Computed values

harmonic transition-state theory on rev-vdW-DF2 gives CH3CH2OH(ads) → CH3CHOH(ads) + H(ads) on acetylacetonate-covered Mo(110) (2.3 ligands/nm²) (1.75 nm² cell, acac: acetylacetonate) (remark: this method missed its lab check on clean surfaces' barriers; the layer has a lower arrangement that the search missed) a log10(kf/s⁻¹) at 200 °C of 2.8, a log10(kf/s⁻¹) at 300 °C of 4.5, a log10(kf/s⁻¹) at 400 °C of 5.7 and a log10 of the reverse rate constant in s⁻¹ at 300 °C, per site at unit coverages of 3.4.
ωB97X-D3(BJ) gives the gas-phase ligand-exchange reaction TaH3F2 + SiH4 → TaH4F + SiH3F a bond length r(Ta–F) (reactant 1, reacting bond) of 1.86 Å, a Mayer bond order of the reacting Ta-F bond in the first reactant of 1.06, a Ta Hirshfeld charge (first reactant) of 0.73 e, a r(Si-H) for the reacting bond of reactant 2 of 1.48 Å, a BO_Mayer(Si–H) of the reacting bond in reactant 2 of 0.96 and a silicon partial charge in reactant 2 (Hirshfeld scheme) of 0.29 e.